compound; case; theory; remark; Hf 4f7/2 BE shift from the substrate signal [eV]
pristine (-111) facet of m-HfO2; "surface Hf atom (bonded to H and 6 O; 0.9 Å below the adsorbate-free surface's top heavy atom; one of 2 alike) beside intact adsorbed SiH4, surface coverage 0.76 nm⁻²"; HSE06 ΔSCF on r²SCAN+rVV10 geometries; "its lab check passed, but had no case like this; at best metastable, as a reacted form is lower; less sure for a transition metal in a compound"; -0.10